First-principles data

compound, space group, system, method, remark, result
TiSi2, "Cmcm, orthorhombic", "H hopping between interstitial positions, [010] direction, where diffusion is slowest, tunnelling not included", r2SCAN + harmonic transition-state theory, "not checked against measurements; most of the impurity would be trapped at vacancies, so a measured diffusivity would be lower", log10 of the diffusion coefficient in m²/s at 100 °C -15.7; log10 of the diffusion coefficient in m²/s at 400 °C -11.0; log10 of the diffusion coefficient in m²/s at 800 °C -8.9; Arrhenius activation energy E_a of diffusion at 400 °C 0.78 eV; log10 of the diffusion pre-exponential factor D_0 (m²/s) at 400 °C -5.2
clean (110) surface of tungsten, -, "C atom (bonded to 3 H and C; one of 2 alike) of intact adsorbed tricarbonyl(2,3-dimethylbutadiene)ruthenium, 0.88 nm⁻² coverage", r2SCAN ΔSCF on r2SCAN+rVV10 geometries, "not checked against measurements; at best metastable, as a reacted form is lower", "initial-state part of the C 1s shift (relative to C bonded to 3 H and C in gaseous Ru(dmbd)(CO)3, after adding the adsorbate-free surface's work function) 0.53 eV"
a-Si3N4 surface bearing 4.3 NH2 groups and 4.3 NH groups per nm², -, "tricarbonyl(trimethylenemethane)ruthenium adsorbed on a full inhibitor layer of dichlorodimethylsilane (bound by SiMe2Cl2 + H* → SiC2H6Cl* + HCl; 2.6 per nm²), in-plane cell area 1.16 nm²", r2SCAN+rVV10, one patch of a glass that a learned potential made; the slab has a lower form, "closest H···Cl contact, H of the molecule to Cl of an inhibitor 2.72 Å; h(Ru) of the precursor above the uppermost heavy atom of the unperturbed layer 2.4 Å; q_Bader of the adsorbed molecule -0.01 e"
single Ti atom on freestanding pristine monolayer MoTe2 in the 1H phase, -, at its landing site, r2SCAN+rVV10, this method missed its lab check, distance of the atom from the monolayer mid-plane 3.39 Å
"hydroxylated monoclinic ZrO2(-111), with 4.5 bridging OH per nm², carrying the product of O-H* + Ru(tmm)(CO)3 → O-Ru(CO)3(tmm·H)*", -, "H2 adsorbed, in-plane cell area 1.33 nm²", HSE06-D3(BJ)//r2SCAN+rVV10, not checked against measurements, "energy of molecular adsorption, with negative values meaning bound -0.15 eV"
"amorphous mixed oxide of indium, gallium and zinc in the atomic proportions 2:1:2", -, "O atom (bonded to 2 In, 1 Ga and 1 Zn; 2.38 Å from the defect) at an O vacancy holding one H (charge +1; as H on metal; the missing O was bonded to 1 In, 1 Ga and 1 Zn; nearest metals Ga at 1.6 Å, Zn at 2.0 Å, In at 2.4 Å, Zn at 3.5 Å and Zn at 3.7 Å)", r2SCAN, such values missed their lab check; a learned potential made the glass, ¹⁷O quadrupolar coupling constant C_Q 2.53 MHz; quadrupole asymmetry parameter η 0.47
Rh(cyclo[C(CHCH3)CHCHCHCH]) adsorbed on Rh(111) precovered with 3.0 I per nm², -, slab cell with a surface area of 1.01 nm², optB88-vdW//rev-vdW-DF2, the same calculation in rev-vdW-DF2 missed its lab check on clean surfaces, "formation energy, ΔE_form, using solid Rh, CH4 gas and H2 gas as references 6.35 eV; change in adsorption energy relative to the clean surface (positive = weaker binding) 0.09 eV"
(110) face of bare molybdenum, -, "ordered monolayer of the carboxylic acid C3H6O2 (R-COOH → RCOO* + ½ H2, R = ethyl)", optB88-vdW on rev-vdW-DF2 geometries, "not checked against measurements; a small difference, which magnifies errors; at one density or more, a carboxylate has bent over, and binds through its carbon too", "ΔE per added molecule (3.58 → 4.09 molecules/nm², ΔE < 0 favorable) -2.3 eV; ΔE per added molecule (4.09 → 4.77 molecules/nm², ΔE < 0 favorable) -2.5 eV"
the aqueous cleavage of the In-O bond of In(OH)2(H2O)-OIn(OH)2(H2O) (a cluster model of In2O3) by HF with H3O⁺, -, "3 further explicit waters, etchant at 1 mol/L, its parts already together, a path on which the metal first binds the new group", ωB97M-V/SMD//B3LYP-D4, "this method missed its lab check; includes the metal's uptake of water; the metal may hold too few waters; forms with a further bridge, which can be much lower, were left out", "Gibbs free energy of the reactant complex relative to the separated reactants at 25 °C -134.1 kJ mol⁻¹; free energy of the In–F bond-forming transition state TS1 relative to the isolated reactants at 25 °C -96.1 kJ mol⁻¹; relative free energy of the pre-cleavage intermediate carrying a new non-aqua ligand on the metal (25 °C, sum of isolated reactants set to zero) -133.0 kJ mol⁻¹; free-energy change from the separated reactants to the second transition state (In–O bond scission accompanied by hydrogen transfer) at 25 °C -69.6 kJ mol⁻¹; relative free energy of the product complex (PC) at 25 °C, with the sum of the isolated reactants set to zero -85.3 kJ mol⁻¹"
Al-terminated Al3Ti(110) slab with Ru substituted at one Al site 5.4 Å below the surface, -, -, rev-vdW-DF2, this method missed its lab check on pure metals, formation energy of substitutional Ru on the Al site (referenced to the elemental solids) 0.35 eV
surface reaction CH3C(C)O_ads → CH3CO_ads + C_ads over Ru(0001), -, -, harmonic transition-state theory on r2SCAN+rVV10//rev-vdW-DF2, the same calculation in rev-vdW-DF2 missed its lab check on barriers, "log10(k_f/s⁻¹) at 200 °C 8.1; log10(k_f/s⁻¹) at 300 °C 8.9; log10(k_f/s⁻¹) at 400 °C 9.5; log10(k_rev/s⁻¹) at 300 °C, per site at unit coverages 6.2"
COOH on the Al-terminated (100) surface of RuAl, -, -, rev-vdW-DF2, -, adsorbate net charge from Bader charge analysis -1.00 e; work function shift on adsorption at 1 adsorbate per 1.07 nm² -0.10 eV; largest harmonic frequency of the adsorbed species 3452 1/cm